DFT results

[r2SCAN+D3(BJ)-ATM] orthorhombic InOH [No. 70]: E_form = -0.89 eV per atom
[r²SCAN] rhombohedral Zn3InAlO6 (zinc indium aluminum oxide) [No. 160]: E_form = -1.85 eV per atom